Calculated properties

PBEsol on r2SCAN+rVV10 geometries gives a tetragonal P4mm BaTiO3(001) ferroelectric capacitor with Pt(001) electrodes under short-circuit boundary conditions (BaO-terminated film, 17 cation planes, fcc Pt electrodes clamped to the film lattice, abrupt monodomain model, top interface with a full layer of Pb on the outermost cation sites, polarization pointing into the bottom interface) (remark: not checked against measurements) a shift of the top interface's electron barrier from the stoichiometric interface's of 0.21 eV.
DFT (r2SCAN) gives the point defect P_i in zinc-blende indium(III) phosphide (total magnetic moment 0 μB for q = +3 and 1 μB for q = +2) (remark: one charge is never the lowest (negative U); this method missed its lab check) a transition level above valence band (+3/+2) of 0.00 eV and a transition level below conduction band (+3/+2) of 1.03 eV.
r2SCAN ΔSCF on r2SCAN+rVV10 geometries gives an F atom (bonded to 2 Ga of the surface) of reacted ClF3 (split into Cl (on As), F (on As) and 2 × F (on Ga)) on bare GaAs(110) (coverage 0.74 per nm²) (remark: not checked against measurements; other products may be lower) a core-level F 1s binding-energy shift (relative to F bonded to Cl in gaseous ClF3, a mean over 3 such atoms) of -3.37 eV, an initial-state part of the F 1s shift (relative to F bonded to Cl in gaseous ClF3, a mean over 3 such atoms) of -1.19 eV and a final-state (screening) part of the F 1s shift (relative to F bonded to Cl in gaseous ClF3, a mean over 3 such atoms) of -2.18 eV.
DFT (r2SCAN) gives the In_Ge–v_Ge pair in diamond-cubic germanium (at the measured lattice, charge -3, atom: In with 6 Ge at 2.82 to 2.83 Å, part of the defect) a Bader charge of In (ground state) of 0.64 e.